Computed values

bare Ge(100), with buckled dimers (p(2×2)), S atom (bonded to 2 H, and to Ge of the surface) of intact adsorbed H2S, coverage 0.78 per nm² by r2SCAN ΔSCF on r2SCAN+rVV10 geometries (remark: not checked against measurements) -> initial-state part of the S 2p3/2 shift (relative to S bonded to 2 H in gaseous H2S) 2.24 eV